1. melt-quenched amorphous InGaZnO4 (quench rate 3 K/ps), Ga atom (neighbours O at 1.88, 1.90, 1.92, 2.06 and 2.19 Å; nearest metal In at 2.95 Å; 3.43 Å from the defect) at an O vacancy (charge +2; the missing O was bonded to 2 In and 2 Ga; nearest metals Ga at 2.0 Å, Ga at 2.3 Å, In at 2.5 Å, In at 2.5 Å and Ga at 3.0 Å): r²SCAN (remark: such values missed their lab check; a learned potential made the glass; the sign means little, as η is near 1) C_Q (e²qQ/h) of ⁷¹Ga 26.5 MHz, EFG asymmetry parameter η 0.91